Compound; Symmetry; Functional; Result
Y4IrSe2S; Imma; r²SCAN; "Y 4d orbital occupancy per atom 2.0; yttrium 4d band centre (filled states only, Fermi level at zero) -3.23 eV; Ir 5d orbital occupancy per atom 8.1; iridium 5d band centre (filled states only, Fermi level at zero) -2.66 eV; Se 4p orbital occupancy per atom 4.7; selenium 4p band centre (filled states only, Fermi level at zero) -4.47 eV"
rhombohedral Ta2Cr3Co; R-3m; r²SCAN; "Ta 5d orbital occupancy per atom 4.0; tantalum 5d band centre (filled states only, Fermi level at zero) -2.39 eV; Cr 3d orbital occupancy per atom 5.2; chromium 3d band centre (filled states only, Fermi level at zero) -2.07 eV; Co 3d orbital occupancy per atom 7.7; cobalt 3d band centre (filled states only, Fermi level at zero) -2.82 eV"
tetragonal Rh4Pt4Sn; I4/mmm; r²SCAN; "Rh 4d orbital occupancy per atom 8.3; rhodium 4d band centre (filled states only, Fermi level at zero) -2.59 eV; Pt 5d orbital occupancy per atom 8.9; platinum 5d band centre (filled states only, Fermi level at zero) -3.57 eV; Sn 5s orbital occupancy per atom 1.2; tin 5s band centre (filled states only, Fermi level at zero) -9.05 eV"
Ni8In2P; P4/mmm; r²SCAN; "P 3p orbital occupancy per atom 3.8; phosphorus 3p band centre (filled states only, Fermi level at zero) -5.57 eV"
orthorhombic La2Ni3Si; Fmmm; r²SCAN; "Si 3p orbital occupancy per atom 3.0; silicon 3p band centre (filled states only, Fermi level at zero) -2.72 eV"
tetragonal PdAu6; P4/mmm; r²SCAN; "Pd 4d orbital occupancy per atom 9.5; palladium 4d band centre (filled states only, Fermi level at zero) -2.14 eV; Au 5d orbital occupancy per atom 9.8; gold 5d band centre (filled states only, Fermi level at zero) -3.99 eV"
Y3RuIr2In2Sn; Amm2; r²SCAN; "Y 4d orbital occupancy per atom 2.0; yttrium 4d band centre (filled states only, Fermi level at zero) -2.58 eV; Ru 4d orbital occupancy per atom 7.6; ruthenium 4d band centre (filled states only, Fermi level at zero) -1.74 eV; Ir 5d orbital occupancy per atom 8.2; iridium 5d band centre (filled states only, Fermi level at zero) -2.35 eV"
monoclinic Na2TiTe3O12; C2/m; r²SCAN; "Ti 3d orbital occupancy per atom 1.9; centroid of the occupied Ti 3d PDOS (E_VBM = 0) -3.24 eV; Te 5s orbital occupancy per atom 0.7; centroid of the occupied Te 5s PDOS (E_VBM = 0) -9.88 eV; Te 5p orbital occupancy per atom 1.2; centroid of the occupied Te 5p PDOS (E_VBM = 0) -5.77 eV"
tetragonal ZrPd5In4; P4/mmm; r²SCAN; "Zr 4d orbital occupancy per atom 2.8; zirconium 4d band centre (filled states only, Fermi level at zero) -3.00 eV; Pd 4d orbital occupancy per atom 9.3; palladium 4d band centre (filled states only, Fermi level at zero) -3.45 eV; In 5s orbital occupancy per atom 1.0; indium 5s band centre (filled states only, Fermi level at zero) -6.52 eV"
Ba8Te4Se3S; R-3m; r²SCAN+rVV10; "Ba 5p orbital occupancy per atom 6.0; centroid of the occupied Ba 5p PDOS (E_VBM = 0) -12.39 eV; Te 5s orbital occupancy per atom 1.8; centroid of the occupied Te 5s PDOS (E_VBM = 0) -9.16 eV; Te 5p orbital occupancy per atom 5.4; centroid of the occupied Te 5p PDOS (E_VBM = 0) -0.84 eV"
monoclinic C8H10Cu2F4N4O2; P2_1/c; r²SCAN+rVV10; "Cu 3d orbital occupancy per atom 9.2; centroid of the occupied Cu 3d PDOS (E_VBM = 0) -2.19 eV; C 2p orbital occupancy per atom 2.3; centroid of the occupied C 2p PDOS (E_VBM = 0) -6.14 eV; O 2p orbital occupancy per atom 5.0; centroid of the occupied O 2p PDOS (E_VBM = 0) -5.25 eV"
monoclinic FeRuSb4; P2/m; r²SCAN; "Sb 5p orbital occupancy per atom 3.3; antimony 5p band centre (filled states only, Fermi level at zero) -3.32 eV"
cubic Ca6Sn2NS; Fm-3m; r²SCAN+rVV10; "Sn 5s orbital occupancy per atom 1.7; tin 5s band centre (filled states only, Fermi level at zero) -6.30 eV; Sn 5p orbital occupancy per atom 4.2; tin 5p band centre (filled states only, Fermi level at zero) -0.76 eV; N 2p orbital occupancy per atom 4.9; nitrogen 2p band centre (filled states only, Fermi level at zero) -2.08 eV"
cubic GdB12; Fm-3m; r²SCAN; "Gd 5d orbital occupancy per atom 2.0; gadolinium 5d band centre (filled states only, Fermi level at zero) -4.63 eV; Gd 4f orbital occupancy per atom 7.1; gadolinium 4f band centre (filled states only, Fermi level at zero) -4.47 eV; B 2p orbital occupancy per atom 2.3; boron 2p band centre (filled states only, Fermi level at zero) -4.96 eV"
tetragonal La2Rh4Sb3As; P-4m2; r²SCAN; "As 4p orbital occupancy per atom 3.4; arsenic 4p band centre (filled states only, Fermi level at zero) -4.01 eV"
cubic Y4Ga12Sn; Im-3m; r²SCAN; "Sn 5s orbital occupancy per atom 1.3; tin 5s band centre (filled states only, Fermi level at zero) -7.62 eV; Sn 5p orbital occupancy per atom 2.5; tin 5p band centre (filled states only, Fermi level at zero) -4.06 eV"
Pt2AgB; R-3m; r²SCAN; "Pt 5d orbital occupancy per atom 8.9; platinum 5d band centre (filled states only, Fermi level at zero) -3.62 eV; Ag 4d orbital occupancy per atom 9.8; silver 4d band centre (filled states only, Fermi level at zero) -4.21 eV; B 2p orbital occupancy per atom 2.5; boron 2p band centre (filled states only, Fermi level at zero) -5.67 eV"
tetragonal Ti8AgZn3; P4/mmm; r²SCAN; "Ti 3d orbital occupancy per atom 3.0; titanium 3d band centre (filled states only, Fermi level at zero) -1.41 eV; Ag 4d orbital occupancy per atom 9.7; silver 4d band centre (filled states only, Fermi level at zero) -5.42 eV; Zn 3d orbital occupancy per atom 9.9; zinc 3d band centre (filled states only, Fermi level at zero) -7.35 eV"
tetragonal Sc6HfAl; P4/mmm; r²SCAN; "Sc 3d orbital occupancy per atom 1.8; scandium 3d band centre (filled states only, Fermi level at zero) -1.01 eV; Hf 5d orbital occupancy per atom 3.2; hafnium 5d band centre (filled states only, Fermi level at zero) -0.98 eV; Al 3p orbital occupancy per atom 2.8; aluminum 3p band centre (filled states only, Fermi level at zero) -1.84 eV"
orthorhombic Y7Mg2Co2; Imm2; r²SCAN; "Y 4d orbital occupancy per atom 2.2; yttrium 4d band centre (filled states only, Fermi level at zero) -1.31 eV; Co 3d orbital occupancy per atom 7.9; cobalt 3d band centre (filled states only, Fermi level at zero) -1.91 eV"
VCo2B4; Immm; r²SCAN; "V 3d orbital occupancy per atom 3.9; vanadium 3d band centre (filled states only, Fermi level at zero) -3.12 eV; Co 3d orbital occupancy per atom 7.8; cobalt 3d band centre (filled states only, Fermi level at zero) -2.29 eV; B 2p orbital occupancy per atom 2.6; boron 2p band centre (filled states only, Fermi level at zero) -5.72 eV"
triclinic C15H18O4S; P-1; r²SCAN+rVV10; "S 3p orbital occupancy per atom 1.8; centroid of the occupied S 3p PDOS (E_VBM = 0) -6.63 eV"
cubic NiPd5Se8; F-43m; r²SCAN; "Ni 3d orbital occupancy per atom 8.8; nickel 3d band centre (filled states only, Fermi level at zero) -1.76 eV; Pd 4d orbital occupancy per atom 8.8; palladium 4d band centre (filled states only, Fermi level at zero) -3.80 eV; Se 4p orbital occupancy per atom 4.4; selenium 4p band centre (filled states only, Fermi level at zero) -3.91 eV"
tetragonal ZrRuAl5; P4/mmm; r²SCAN; "Zr 4d orbital occupancy per atom 3.4; zirconium 4d band centre (filled states only, Fermi level at zero) -2.53 eV; Ru 4d orbital occupancy per atom 7.8; ruthenium 4d band centre (filled states only, Fermi level at zero) -2.80 eV; Al 3p orbital occupancy per atom 2.0; aluminum 3p band centre (filled states only, Fermi level at zero) -3.68 eV"